AuAgCl₆ [P312, No. 149]
functional: PBEsol
lowest zone-center optical phonon frequency (negative if imaginary): 38.70 cm-1

MgPb2SnS4 [P2/m], +1.2% uniaxial strain along [100]
functional: HISS
theoretical minimum direct band gap: 0.305 eV

rhombohedral S [R-3], at 0.5 GPa
functional: SevenNet-l3i5+D3(BJ) (machine-learned potential)
remark: doubtful: it relaxed to a cell whose proportions differ from the given one's by over 8%
lowest zone-center optical phonon frequency (negative if imaginary): 62.49 cm-1

SrGaN [P4/nmm, No. 129]
functional: vdW-DF3-opt2
electronic DOS in a window of about ±0.2 eV centered on the Fermi energy: 0.169 states/eV per atom